compound	case	method	remark	result
amorphous Ga-Zn oxide (Ga:Zn = 1:2)	Zn atom (neighbours O at 1.93, 1.99 and 2.01 Å; nearest metal Zn at 2.69 Å; 2.11 Å from the defect) at an O vacancy holding one H (charge 0; as H on metal; the missing O was bonded to 1 Ga and 2 Zn; nearest metals Ga at 1.8 Å, Zn at 1.9 Å, Zn at 2.1 Å, Zn at 3.0 Å and Ga at 3.4 Å)	DFT-r2SCAN	a learned potential made the glass; this form is never the stable one in HSE06	net s spin on the atom (in its PAW sphere) 0.024 electrons; net p spin on the atom (in its PAW sphere) 0.040 electrons; net d spin on the atom (in its PAW sphere) 0.022 electrons
amorphous In-Ga-Zn-O (In:Ga:Zn = 1:2:1)	In atom (neighbours O at 2.08, 2.09, 2.16, 2.18 and 2.25 Å; nearest metal Ga at 3.18 Å; 4.52 Å from the defect) at an O vacancy (charge +1; the missing O was bonded to 1 In, 2 Ga and 1 Zn; nearest metals Ga at 1.8 Å, In at 1.9 Å, Ga at 2.5 Å, Zn at 2.6 Å and Ga at 3.8 Å)	LAK on r2SCAN geometries	a learned potential made the glass; this form is never the stable one in HSE06	net s spin on the atom (in its PAW sphere) 0.003 electrons; net p spin on the atom (in its PAW sphere) 0.001 electrons; net d spin on the atom (in its PAW sphere) 0.000 electrons
low-density amorphous InGaZnO4 (5.24 g/cm³)	O atom (neighbours Ga at 1.82 Å (which has 3 O), Zn at 2.05 Å (4 O), Zn at 2.15 Å (4 O), In at 2.53 Å (5 O); 2.06 Å from the defect) at an O vacancy (charge +1; the missing O was bonded to 2 Ga and 1 Zn; nearest metals Ga at 1.6 Å, Ga at 1.8 Å, Zn at 2.0 Å, Zn at 3.1 Å and Ga at 3.7 Å)	LAK on r2SCAN geometries	a learned potential made the glass; this form is never the stable one in HSE06	net s spin on the atom (in its PAW sphere) 0.005 electrons; net p spin on the atom (in its PAW sphere) 0.083 electrons
amorphous In-Ga-Zn oxide (In:Ga:Zn = 1:3:6)	Zn atom (neighbours O at 1.97, 2.00, 2.03 and 2.08 Å; nearest metal Ga at 3.02 Å; 4.73 Å from the defect) at an O vacancy (charge +1; the missing O was bonded to 1 Ga and 3 Zn; nearest metals Zn at 1.7 Å, Zn at 1.9 Å, Zn at 2.2 Å, Zn at 2.9 Å and Ga at 2.9 Å)	LAK on r2SCAN geometries	a learned potential made the glass; this form is never the stable one in HSE06	net s spin on the atom (in its PAW sphere) 0.002 electrons; net p spin on the atom (in its PAW sphere) 0.001 electrons; net d spin on the atom (in its PAW sphere) 0.001 electrons
amorphous In-Ga-Zn-O (In:Ga:Zn = 3:1:2)	H atom (neighbours In at 2.40 Å (which has 5 O); nearest O at 2.40 and 2.58 Å) with the most spin in its sphere at interstitial H (charge 0; as H on metal; nearest metals In at 2.4 Å, Zn at 2.7 Å, Zn at 2.8 Å, Zn at 3.0 Å and In at 3.1 Å)	HSE06 on r2SCAN geometries	a learned potential made the glass; the structure isn't a minimum in HSE06; this form is never the stable one in HSE06	net s spin on the atom (in its PAW sphere) 0.348 electrons
amorphous Ga-Zn oxide (Ga:Zn = 2:1)	Ga atom (neighbours O at 1.85, 1.93, 1.93, 1.98 and 2.10 Å; nearest metal Ga at 2.83 Å; 5.07 Å from the defect) at an O vacancy holding one H (charge 0; as H on metal; the missing O was bonded to 2 Ga and 1 Zn; nearest metals Ga at 1.8 Å, Ga at 2.1 Å, Zn at 2.4 Å, Ga at 3.6 Å and Ga at 3.6 Å)	DFT-r2SCAN	a learned potential made the glass; it may ionize in a larger cell; this form is never the stable one in HSE06	net s spin on the atom (in its PAW sphere) 0.007 electrons; net p spin on the atom (in its PAW sphere) 0.002 electrons; net d spin on the atom (in its PAW sphere) 0.001 electrons
amorphous In-Ga-Zn-O (In:Ga:Zn = 1:1:4)	O atom (neighbours Zn at 1.90 Å (which has 4 O), Zn at 2.05 Å (5 O), In at 2.11 Å (5 O); 2.38 Å from the defect) at interstitial H (charge 0; as H on metal; nearest metals Zn at 1.8 Å, Zn at 1.8 Å, Ga at 3.1 Å, In at 3.1 Å and Zn at 3.2 Å)	DFT-r2SCAN	a learned potential made the glass; the structure isn't a minimum in HSE06; this form is never the stable one in HSE06	net s spin on the atom (in its PAW sphere) 0.005 electrons; net p spin on the atom (in its PAW sphere) 0.159 electrons
a-In-Ga-O (cation ratio In:Ga = 1:1)	In atom (neighbours O at 2.07, 2.10, 2.12 and 2.17 Å; nearest metal Ga at 2.99 Å; 2.06 Å from the defect) with the most spin in its sphere at an O vacancy (charge +1; the missing O was bonded to 3 In and 1 Ga; nearest metals In at 2.1 Å, In at 2.2 Å, In at 2.5 Å, Ga at 3.2 Å and Ga at 3.2 Å)	DFT-r2SCAN	a learned potential made the glass; this form is never the stable one in HSE06	net s spin on the atom (in its PAW sphere) 0.069 electrons; net p spin on the atom (in its PAW sphere) 0.058 electrons; net d spin on the atom (in its PAW sphere) 0.008 electrons
a-Ga-Zn-O (cation ratio Ga:Zn = 5:1)	Ga atom (neighbours O at 1.86, 1.87, 1.91 and 1.91 Å; nearest metal Ga at 2.84 Å; 1.83 Å from the defect) at an O vacancy (charge +1; the missing O was bonded to 3 Ga; nearest metals Ga at 1.7 Å, Ga at 1.8 Å, Ga at 2.3 Å, Ga at 3.4 Å and Ga at 3.4 Å)	DFT-r2SCAN	a learned potential made the glass; this form is never the stable one in HSE06	net s spin on the atom (in its PAW sphere) 0.018 electrons; net p spin on the atom (in its PAW sphere) 0.031 electrons; net d spin on the atom (in its PAW sphere) 0.016 electrons
a-In-Zn-O (cation ratio In:Zn = 1:2)	Zn atom (neighbours O at 1.93, 1.97 and 1.99 Å; nearest metal Zn at 2.85 Å; 1.74 Å from the defect) with the most spin in its sphere at an O vacancy (charge +1; the missing O was bonded to 2 In and 1 Zn; nearest metals Zn at 1.7 Å, In at 2.1 Å, In at 2.1 Å, Zn at 2.9 Å and Zn at 3.2 Å)	HSE06 on r2SCAN geometries	a learned potential made the glass; this form is never the stable one in HSE06	net s spin on the atom (in its PAW sphere) 0.036 electrons; net p spin on the atom (in its PAW sphere) 0.040 electrons; net d spin on the atom (in its PAW sphere) 0.004 electrons
amorphous In-Ga-Zn-O (In:Ga:Zn = 10:1:1)	In atom (neighbours O at 2.05, 2.08 and 2.08 Å; nearest metal In at 3.21 Å; 3.77 Å from the defect) with the most spin in its sphere at an O vacancy holding one H (charge 0; as H on metal; the missing O was bonded to 3 In; nearest metals In at 2.1 Å, In at 2.1 Å, In at 3.1 Å, In at 3.7 Å and Ga at 3.7 Å)	LAK on r2SCAN geometries	a learned potential made the glass; it may ionize in a larger cell; this form is never the stable one in HSE06	net s spin on the atom (in its PAW sphere) 0.172 electrons; net p spin on the atom (in its PAW sphere) 0.079 electrons; net d spin on the atom (in its PAW sphere) -0.004 electrons
amorphous In-Ga-Zn-O (In:Ga:Zn = 5:1:3)	In atom (neighbours O at 2.10, 2.18, 2.19, 2.20, 2.24 and 2.35 Å; nearest metal In at 3.12 Å; 2.69 Å from the defect) at interstitial H (charge 0; as H on metal; nearest metals Zn at 1.8 Å, In at 2.0 Å, In at 2.7 Å, Zn at 2.9 Å and Zn at 3.6 Å)	LAK on r2SCAN geometries	a learned potential made the glass; the structure isn't a minimum in HSE06; this form is never the stable one in HSE06	net s spin on the atom (in its PAW sphere) -0.003 electrons; net p spin on the atom (in its PAW sphere) -0.003 electrons; net d spin on the atom (in its PAW sphere) 0.000 electrons
amorphous In-Ga-Zn-O (In:Ga:Zn = 5:1:6)	O atom (neighbours Ga at 1.89 Å (which has 3 O), Zn at 1.99 Å (4 O), Zn at 2.02 Å (4 O), Zn at 2.11 Å (4 O); 3.04 Å from the defect) at an O vacancy (charge +1; the missing O was bonded to 1 In, 1 Ga and 1 Zn; nearest metals Ga at 1.8 Å, Zn at 2.1 Å, In at 2.4 Å, Zn at 3.3 Å and Zn at 3.8 Å)	LAK on r2SCAN geometries	a learned potential made the glass; it may ionize in a larger cell; this form is never the stable one in HSE06	net s spin on the atom (in its PAW sphere) 0.007 electrons; net p spin on the atom (in its PAW sphere) 0.060 electrons
amorphous In-Ga-Zn-O (In:Ga:Zn = 1:3:2)	O atom (neighbours Zn at 1.99 Å (which has 4 O), Ga at 2.06 Å (5 O), In at 2.22 Å (5 O), In at 2.39 Å (4 O); 3.49 Å from the defect) at an O vacancy holding one H (charge 0; as H on metal; the missing O was bonded to 1 In, 1 Ga and 1 Zn; nearest metals Zn at 1.9 Å, In at 2.2 Å, Ga at 2.9 Å, Zn at 3.3 Å and Zn at 3.7 Å)	HSE06 on r2SCAN geometries	a learned potential made the glass; this form is never the stable one in HSE06	net s spin on the atom (in its PAW sphere) 0.006 electrons; net p spin on the atom (in its PAW sphere) 0.055 electrons
amorphous In-Ga-Zn-O (In:Ga:Zn = 1:1:2)	Zn atom (neighbours O at 2.00, 2.06, 2.06, 2.12, 2.17 and 2.32 Å; nearest metal Zn at 2.95 Å; 3.95 Å from the defect) at interstitial H (charge 0; as H on metal; nearest metals Zn at 1.7 Å, In at 2.2 Å, Zn at 2.4 Å, Zn at 2.6 Å and Zn at 3.2 Å)	DFT-r2SCAN	a learned potential made the glass; the structure isn't a minimum in HSE06; this form is never the stable one in HSE06	net s spin on the atom (in its PAW sphere) 0.000 electrons; net p spin on the atom (in its PAW sphere) 0.000 electrons; net d spin on the atom (in its PAW sphere) 0.010 electrons
a-Ga-Zn-O (cation ratio Ga:Zn = 1:1)	Zn atom (neighbours O at 1.95, 1.97, 1.98 and 2.00 Å; nearest metal Zn at 2.72 Å; 4.87 Å from the defect) at an O vacancy holding one H (charge 0; as H on metal; the missing O was bonded to 2 Ga and 2 Zn; nearest metals Ga at 1.8 Å, Ga at 1.8 Å, Zn at 2.3 Å, Zn at 2.3 Å and Zn at 3.5 Å)	LAK on r2SCAN geometries	a learned potential made the glass; this form is never the stable one in HSE06	net s spin on the atom (in its PAW sphere) 0.004 electrons; net p spin on the atom (in its PAW sphere) 0.002 electrons; net d spin on the atom (in its PAW sphere) 0.001 electrons
a-In-Ga-O (cation ratio In:Ga = 3:1)	In atom (neighbours O at 2.06, 2.11, 2.18, 2.26, 2.31 and 2.57 Å; nearest metal In at 3.08 Å; 4.98 Å from the defect) at an O vacancy (charge +1; the missing O was bonded to 1 In and 2 Ga; nearest metals Ga at 1.7 Å, Ga at 2.2 Å, In at 2.2 Å, In at 3.2 Å and Ga at 3.2 Å)	DFT-r2SCAN	a learned potential made the glass; this form is never the stable one in HSE06	net s spin on the atom (in its PAW sphere) 0.004 electrons; net p spin on the atom (in its PAW sphere) 0.002 electrons; net d spin on the atom (in its PAW sphere) 0.000 electrons
amorphous In-Ga-Zn oxide (In:Ga:Zn = 3:2:1)	H atom (neighbours Zn at 1.77 Å (which has 5 O), In at 2.19 Å (4 O); nearest O at 2.54 and 2.70 Å) at an O vacancy holding one H (charge 0; as H on metal; the missing O was bonded to 1 In, 2 Ga and 1 Zn; nearest metals In at 1.8 Å, Ga at 2.0 Å, Zn at 2.2 Å, Ga at 2.5 Å and Ga at 3.5 Å)	HSE06 on r2SCAN geometries	a learned potential made the glass; it may ionize in a larger cell; this form is never the stable one in HSE06	net s spin on the atom (in its PAW sphere) 0.075 electrons
a-In-Zn-O (cation ratio In:Zn = 1:1)	In atom (neighbours O at 2.13, 2.14, 2.15, 2.21, 2.23 and 2.40 Å; nearest metal Zn at 3.01 Å; 3.5 Å from the defect) at an O vacancy (charge +1; the missing O was bonded to 3 In; nearest metals In at 1.9 Å, In at 2.1 Å, In at 2.7 Å, Zn at 3.0 Å and Zn at 3.3 Å)	LAK on r2SCAN geometries	a learned potential made the glass; this form is never the stable one in HSE06	net s spin on the atom (in its PAW sphere) -0.001 electrons; net p spin on the atom (in its PAW sphere) -0.002 electrons; net d spin on the atom (in its PAW sphere) 0.000 electrons
amorphous In-Ga-Zn oxide (In:Ga:Zn = 2:1:2)	O atom (neighbours Ga at 1.88 Å (which has 3 O), Ga at 1.88 Å (5 O), Zn at 2.32 Å (5 O), In at 2.51 Å (5 O); 3.17 Å from the defect) at an O vacancy (charge +1; the missing O was bonded to 1 In and 2 Ga; nearest metals Ga at 1.6 Å, Ga at 2.0 Å, In at 2.5 Å, Zn at 3.4 Å and Zn at 3.5 Å)	LAK on r2SCAN geometries	a learned potential made the glass; the structure isn't a minimum in HSE06; it may ionize in a larger cell; this form is never the stable one in HSE06	net s spin on the atom (in its PAW sphere) 0.004 electrons; net p spin on the atom (in its PAW sphere) 0.053 electrons
a-Ga-Zn-O (cation ratio Ga:Zn = 1:5)	Zn atom (neighbours O at 1.93, 1.95, 1.96 and 2.02 Å; nearest metal Ga at 2.93 Å; 2.79 Å from the defect) at an O vacancy (charge +1; the missing O was bonded to 1 Ga and 2 Zn; nearest metals Ga at 1.8 Å, Zn at 2.0 Å, Zn at 2.7 Å, Zn at 2.8 Å and Zn at 2.8 Å)	DFT-r2SCAN	a learned potential made the glass; this form is never the stable one in HSE06	net s spin on the atom (in its PAW sphere) -0.003 electrons; net p spin on the atom (in its PAW sphere) -0.003 electrons; net d spin on the atom (in its PAW sphere) 0.003 electrons
amorphous In-Ga-Zn-O (In:Ga:Zn = 4:1:1)	In atom (neighbours O at 2.08, 2.11, 2.17, 2.23, 2.39 and 2.54 Å; nearest metal In at 3.22 Å; 6.06 Å from the defect) at an O vacancy (charge +1; the missing O was bonded to 3 In and 2 Zn; nearest metals In at 2.4 Å, Zn at 2.4 Å, In at 2.5 Å, Zn at 2.5 Å and In at 2.6 Å)	HSE06 on r2SCAN geometries	a learned potential made the glass; it may ionize in a larger cell; this form is never the stable one in HSE06	net s spin on the atom (in its PAW sphere) 0.004 electrons; net p spin on the atom (in its PAW sphere) 0.001 electrons; net d spin on the atom (in its PAW sphere) 0.001 electrons
Ga2O3 in the amorphous phase	O atom (neighbours Ga at 1.86 Å (which has 5 O), Ga at 1.86 Å (5 O), Ga at 1.90 Å (5 O); H at 2.23 Å; 2.23 Å from the defect) at interstitial H (charge 0; as unbonded H; nearest metals Ga at 2.4 Å, Ga at 2.7 Å, Ga at 2.8 Å, Ga at 2.9 Å and Ga at 3.0 Å)	DFT-r2SCAN	a learned potential made the glass; this form is never the stable one in HSE06	net s spin on the atom (in its PAW sphere) 0.006 electrons; net p spin on the atom (in its PAW sphere) 0.054 electrons
amorphous In-Ga-Zn-O (In:Ga:Zn = 1:4:1)	O atom (neighbours Ga at 1.84 Å (which has 4 O), Ga at 1.89 Å (3 O), In at 2.13 Å (6 O); 3.03 Å from the defect) at an O vacancy (charge +1; the missing O was bonded to 1 In and 2 Ga; nearest metals Ga at 1.8 Å, Ga at 2.0 Å, In at 3.1 Å, Ga at 3.2 Å and Zn at 3.3 Å)	DFT-r2SCAN	a learned potential made the glass; this form is never the stable one in HSE06	net s spin on the atom (in its PAW sphere) 0.007 electrons; net p spin on the atom (in its PAW sphere) 0.061 electrons
amorphous In-Ga oxide (In:Ga = 2:1)	In atom (neighbours O at 2.09, 2.10, 2.12, 2.16 and 2.24 Å; nearest metal In at 3.16 Å; 5.02 Å from the defect) at an O vacancy holding one H (charge 0; as H on metal; the missing O was bonded to 2 In and 1 Ga; nearest metals In at 1.9 Å, In at 2.0 Å, Ga at 2.7 Å, In at 3.4 Å and In at 3.6 Å)	DFT-r2SCAN	a learned potential made the glass; it may ionize in a larger cell; this form is never the stable one in HSE06	net s spin on the atom (in its PAW sphere) 0.004 electrons; net p spin on the atom (in its PAW sphere) 0.002 electrons; net d spin on the atom (in its PAW sphere) 0.001 electrons
amorphous In-Ga-Zn-O (In:Ga:Zn = 2:3:1)	In atom (neighbours O at 2.09, 2.11, 2.13 and 2.36 Å; nearest metal Ga at 3.09 Å; 1.88 Å from the defect) at an O vacancy (charge +1; the missing O was bonded to 1 In and 2 Ga; nearest metals Ga at 1.8 Å, In at 1.9 Å, Ga at 2.8 Å, Ga at 3.2 Å and Ga at 3.6 Å)	LAK on r2SCAN geometries	a learned potential made the glass; this form is never the stable one in HSE06	net s spin on the atom (in its PAW sphere) 0.068 electrons; net p spin on the atom (in its PAW sphere) 0.063 electrons; net d spin on the atom (in its PAW sphere) 0.005 electrons
a-In-Zn-O (cation ratio In:Zn = 2:1)	In atom (neighbours O at 2.08, 2.18, 2.22, 2.26 and 2.28 Å; nearest metal In at 3.01 Å; 1.88 Å from the defect) at an O vacancy (charge +1; the missing O was bonded to 3 In; nearest metals In at 1.5 Å, In at 1.9 Å, In at 3.4 Å, Zn at 3.5 Å and In at 3.5 Å)	DFT-r2SCAN	a learned potential made the glass; it may ionize in a larger cell; this form is never the stable one in HSE06	net s spin on the atom (in its PAW sphere) 0.028 electrons; net p spin on the atom (in its PAW sphere) 0.031 electrons; net d spin on the atom (in its PAW sphere) 0.012 electrons
In2O3 in the amorphous phase	O atom (neighbours In at 2.04 Å (which has 3 O), In at 2.10 Å (5 O), In at 2.27 Å (5 O); 3.08 Å from the defect) at an O vacancy (charge +1; the missing O was bonded to 4 In; nearest metals In at 1.9 Å, In at 2.2 Å, In at 2.2 Å, In at 2.7 Å and In at 4.0 Å)	LAK on r2SCAN geometries	a learned potential made the glass; it may ionize in a larger cell; this form is never the stable one in HSE06	net s spin on the atom (in its PAW sphere) 0.004 electrons; net p spin on the atom (in its PAW sphere) 0.054 electrons
a-In-Zn-O (cation ratio In:Zn = 5:1)	O atom (neighbours In at 2.04 Å (which has 5 O), In at 2.07 Å (3 O), In at 2.13 Å (5 O); 2.86 Å from the defect) at an O vacancy (charge +1; the missing O was bonded to 1 In and 2 Zn; nearest metals In at 1.7 Å, Zn at 2.1 Å, Zn at 2.7 Å, In at 3.6 Å and In at 3.6 Å)	DFT-r2SCAN	a learned potential made the glass; this form is never the stable one in HSE06	net s spin on the atom (in its PAW sphere) 0.005 electrons; net p spin on the atom (in its PAW sphere) 0.051 electrons
amorphous In-Ga oxide (In:Ga = 1:5)	O atom (neighbours Ga at 1.83 Å (which has 4 O), Ga at 1.86 Å (3 O), In at 2.15 Å (6 O); 2.68 Å from the defect) at an O vacancy (charge +1; the missing O was bonded to 3 Ga; nearest metals Ga at 1.8 Å, Ga at 2.2 Å, Ga at 2.2 Å, Ga at 2.7 Å and Ga at 3.4 Å)	LAK on r2SCAN geometries	a learned potential made the glass; this form is never the stable one in HSE06	net s spin on the atom (in its PAW sphere) 0.008 electrons; net p spin on the atom (in its PAW sphere) 0.056 electrons